Simulation summary

Calculations on Fe9Pt2Pd (space group No. 123) with BLYP yield a density of states within about 0.4 eV of the Fermi level of 1.059 states/eV per atom, a spin polarisation near the Fermi level of -62.90 % and a largest spin moment on one atom of 2.776 μB.
With LDA, we obtain for LaGa2 (space group No. 191) (constrained to the LaCu2 lattice) a density of states within about 0.2 eV of the Fermi level of 0.622 states/eV per atom and a mean Fermi velocity of 4.254 10⁵ m/s.
With PET-OMat-S (machine-learned potential), we obtain for Gd2Au2GaBi (space group No. 187) (remark: without LO-TO splitting) a highest zone-center phonon of 156 cm⁻¹.
Calculations on Al2Ge4O11 (space group No. 2) (ε_[010] = +1%, uniaxial) with r2SCAN+D3(BJ) yield a hole mass (harmonic mean over directions) of 3.340 m_e, an energy relative to the unstrained cell of 0.383 meV/atom and a uniaxial stress, positive in tension of 1.118 GPa.
With MACE-MPA-0 (machine-learned potential), we obtain for WGeSi (space group No. 63) a volume of 14.4 Å³ per atom.
Calculations on CaF2-type NiSi2 with PBEsol (remark: without LO-TO splitting) yield a highest zone-center phonon of 335 cm⁻¹.
With PBEsol, we obtain for LiLaCdAs2 (space group No. 47) (at p = 5 GPa) a volume of 19.7 Å³ per atom.
With LAK, we obtain for TaSbSe5 (space group I4mm) a density of states within about 0.2 eV of the Fermi level of 0.422 states/eV per atom.
With MACE-MPA-0 (machine-learned potential), we obtain for CuBiO2 (space group No. 62) a lowest optical phonon at the zone centre (negative if imaginary) of 16.01 cm⁻¹.
Calculations on GaAlP2 (space group No. 156) (biaxial ε∥ = +2.4%, (11-20) plane) with PBE yield a strain normal to the (11-20) plane of -1.211 %.
With LAK, we obtain for a nanosheet of GeS an electron affinity of 2.93 eV.
With PBE, we obtain for Ba2SiVS6 (space group No. 164) (remark: doubtful: it includes the strain energy of another functional's geometry) a formation energy of -1.28 eV per atom.
Calculations on SnReS3Se (space group No. 156) with LDA yield a density of states within about 0.2 eV of the Fermi level of 0.513 states/eV per atom.
With HSE06@PBE, we obtain for NaLiNb2O6 (space group R3) (+3% uniaxial strain along [0001]) a calculated band gap of 5.21 eV.
With PBE, we obtain for Zn2GeSiN4 (space group Pc) (-0.5% biaxial strain in the (100) plane) a longest distance from Zn to its first shell of neighbours of 2.098 Å and a strain normal to the (100) plane of 0.230 %.
With PBEsol, we obtain for SrBiO2I (space group No. 63) (biaxial ε∥ = +1%, (010) plane) an energy relative to the unstrained cell of 1.466 meV/atom and a mean in-plane stress, positive in tension of 1.124 GPa.